HISS run on wurtzite aluminum nitride, gold incorporated on the aluminum sublattice, μ_tot(q = +2) = 2 μB, μ_tot(q = +1) = 3 μB (remark: a lower electronic state was found; such values missed their lab check) finished: ΔE_rel at q = +2, initial geometry q = +1 = 0.81 eV, ΔE_rel at q = +1, initial geometry q = +2 = 2.17 eV